AgFe$_3$Pt$_4$ (P4/mmm); DFT-r2SCAN; largest site-resolved magnetic moment 3.33 μB; μ_0M_s 1.11 T; absolute value of the spin polarization at E$_F$ 52 %; energy change from FM to the most stable non-FM ordering 5 meV per magnetic atom
cubic strontium titanium oxide, (100) face; r2SCAN+U+rVV10; γ$_{surf}$ 1.46 J/m2
ZnBeSi2N4 (I-4), (110) surface; band alignment in G0W0 (on r2SCAN's bands) (remark: from the mean of two faces 0.9 eV apart); G0W0 ionization potential 7.97 eV; one-shot GW electron affinity at the most stable facet 2.50 eV
C$_2$Cr$_2$V (Cmcm), (130) face, spin polarization neglected; r2SCAN+rVV10; γ$_{surf}$ 2.43 J/m2
CrGaO$_6$Sb (P4$_2$nm); r2SCAN+U; formation enthalpy -1.93 eV atom⁻¹
terbium niobate (C2/c); DFT-HSE06 (remark: 4f levels left out); computed lowest direct bandgap 5.37 eV
wurtzite boron phosphide; HSE06 with spin-orbit coupling where it matters, at 300 K; valence-band DOS effective mass m$_d$* from HSE06 0.50 m_e
cubic MoC (Fm-3m), no spin; DFT-r2SCAN; computed band gap 0.00 eV; vs experimental value: MoC (NaCl type, Fm-3m): band gap = 0 eV (a metal, no gap)
Sc4HfN5 (I4/mmm); DFT-r2SCAN; compression modulus 227 GPa
AgTe5 (Cmcm), (100) surface; r2SCAN+rVV10; electron work function 4.97 eV
anti-CdCl2-type diyttrium carbide; r2SCAN+rVV10; largest site-resolved magnetic moment 0.02 μB; μ_0M_s 0.05 T; absolute value of the spin polarization at E$_F$ 6 %
CoFe$_{15}$P$_{64}$ (C2); DFT-r2SCAN (remark: the magnetic order is undecided); largest site-resolved magnetic moment 0.42 μB; μ_0M_s 0.00 T; energy change from FM to the most stable non-FM ordering -1 meV per magnetic atom